Calculated properties

Compound & Symmetry & Functional & V/N [Å^3/atom] \\
\hline
RhPt2Zn3 intermetallic & P4/mmm & DFT-PBEsol & 14 \\